Calculated properties

* ThTe (space group Fm-3m): r2SCAN+rVV10 plasma frequency anisotropy ω_p,mid/ω_p,max along the principal axes 1, flat-surface solar absorptance 38 %, light transmittance τ_v of a layer of thickness 10 nm under daylight illumination 58 %, negative of the ratio of the real to the imaginary part of the permittivity at 633 nm 1.01, power reflection coefficient at 633 nm 59 %, reflectance contrast between polarisations at 633 nm 0 points